Computed values

V2Te (space group P4/nmm) | r²SCAN+D3(BJ) | volume 18 Å³/atom